Calculated properties

Ca3MnN3 (space group P63/m, No. 176) / r2SCAN / mh* (ab plane): 50 m₀ / hole mass parallel to the c-axis: 1.1 m₀